r2SCAN shifted to the HSE06 gap run on GaYRb2Si4O12 (#15) finished: refractive index for 589 nm light polarised at an angle of 21° to the a-axis = 1.58, refractive index nb at 589 nm = 1.59, principal refractive index at 589 nm (axis inclined 54° to c) = 1.59
DFT-r2SCAN run on NiNbTa (#46) finished: bare conduction-electron plasma energy Ep = 3.77 eV, smallest principal value of unscreened ħω_p = 3.48 eV, lowest bulk plasmon energy = 19.76 eV, −Re(ε)/Im(ε) at a wavelength of 633 nm = 0.15, αs (opaque sample) = 37 %, daylight transmission at 10 nm thickness = 19 %
DFT-r2SCAN run on TaRh2Pt4 (C2/m) finished: N(EF) with SOC = 0.90 per eV per atom, E_coh with spin-orbit coupling = 5.95 eV/atom
DFT-r2SCAN run on SrRhZn4 (Pmma) finished: intraband plasma frequency = 3.89 eV, rms Fermi velocity ⟨v_F²⟩^(1/2) = 5.47 ×10⁵ m/s, ρλ = 19.4 ×10⁻¹⁶ Ω m², smallest principal plasma frequency = 2.62 eV, ħω_p (max) = 4.78 eV, figure of merit ρλ along the optimal transport axis = 13.7 ×10⁻¹⁶ Ω m²
r2SCAN+rVV10 run on TaF5 (#62) finished: rigidity modulus = 6.5 GPa, Young modulus = 17.3 GPa, transverse contraction ratio = 0.32, density = 5.07 g/cm3, incompressibility K = 15.0 GPa, universal anisotropy factor AU = 12 [experiment: TaF5 (C2/m): density 5 g/cm³]
DFT-r2SCAN run on Ga8Sr3 (#71) finished: optical absorption per unit volume of a small spherical particle in water between 400 and 700 nm = 16 μm²/μm³, optical absorption per unit volume of a small spherical particle in water between 700 and 1350 nm = 6.5 μm²/μm³
DFT-r2SCAN run on Pd12FeY3 (#123) finished: partial DOS of Y 4d states at EF per eV and Y atom = 0.37, partial DOS of Fe 3d states at EF per eV and Fe atom = 0.56, partial DOS of Pd 4d states at EF per eV and Pd atom = 0.34
DFT-r2SCAN run on CuAl2-type FeGe2 finished: total magnetic moment per atom = 0.0 Bohr magnetons per atom
r2SCAN+U run on Mn4Sr7O12 (#14) finished: energy above hull (E_hull) = 31 meV per atom, density = 5.06 g/cm3
DFT-r2SCAN run on Ti5Ge4 (Pnma) finished: mean atoms-in-molecules (AIM) basin volume for Ti = 11.1 Å3, mean atoms-in-molecules (AIM) basin volume for Ge = 22.0 Å3
r2SCAN shifted to the HSE06 gap run on VSrKO4 (#62) finished: lowest photon energy with direct absorption coefficient α_dir ≥ 1 μm⁻¹ = 5.52 eV, calculated onset energy in excess of the band gap Eg = 0.00 eV, lowest photon energy with direct absorption coefficient α_dir ≥ 10 μm⁻¹ = 5.65 eV, optical absorption coefficient for vertical transitions at a wavelength of 589 nm = 0.00 per μm, ideal solar conversion efficiency of a 0.5 micron thick PV cell without phonon-assisted absorption = 0.0 %
DFT-r2SCAN run on YLa5N4 (#12) finished: nearest-neighbour bond length d(La–N) = 2.43 angstrom, nearest-neighbour bond length d(Y–N) = 2.48 angstrom
DFT-r2SCAN run on VScGe (#129) finished: optical absorption per unit volume of a small spherical particle in water between 400 and 700 nm = 14 μm²/μm³, optical absorption per unit volume of a small spherical particle in water between 700 and 1350 nm = 4.5 μm²/μm³
r2SCAN+rVV10 run on SnAgTe2 (#166) finished: N(EF) with SOC = 0.23 per eV per atom
DFT-r2SCAN run on Ca3Ni2Ge8 (Cmmm) finished: zz component of the Ni electric-field-gradient tensor in its principal axis system = -2.98 ×10²¹ V/m², nickel electric field gradient (EFG) asymmetry parameter = 0.48, unsigned quadrupole coupling constant (QCC) of Ni = 11.7 MHz, highest-frequency Ni NQR line = 6.05 MHz
DFT-r2SCAN run on Pd5RhMg6 (#65) finished: energy width ΔE of the hyperbolic window = 0.00 eV, mean imaginary part of the interband dielectric function from 800 to 2500 nm = 27